Calculated properties

When Mg₂Ni₃O₈ in P6₃mc (temperature: 600, bands: hse06, doping: 21) is calculated with Boltzmann transport with scattering in proportion to the density of states (r2SCAN's bands fitted to HSE06's, with spin-orbit coupling), the Seebeck coefficient α with DOS-proportional scattering at an n-type doping level of 10²¹ cm⁻³ and 600 K is -67 μV K⁻¹ and the S (p-type, 10²¹ cm⁻³, 600 K, 1/τ ∝ DOS) is 147 μV K⁻¹.

When dimorphite (As₄S₃) in Pnma (temperature: 600, bands: hse06, doping: 21) is calculated with Boltzmann transport with scattering in proportion to the density of states (r2SCAN's bands fitted to HSE06's, with spin-orbit coupling), the Seebeck coefficient α with DOS-proportional scattering at an n-type doping level of 10²¹ cm⁻³ and 600 K is -19 μV K⁻¹ and the S (p-type, 10²¹ cm⁻³, 600 K, 1/τ ∝ DOS) is 38 μV K⁻¹.

When Cu₁₆O₇ in I-43m (temperature: 600, bands: hse06, doping: 21) is calculated with Boltzmann transport with scattering in proportion to the density of states (r2SCAN's bands fitted to HSE06's, with spin-orbit coupling), the Seebeck coefficient α with DOS-proportional scattering at an n-type doping level of 10²¹ cm⁻³ and 600 K is -97 μV K⁻¹ and the S (p-type, 10²¹ cm⁻³, 600 K, 1/τ ∝ DOS) is 42 μV K⁻¹.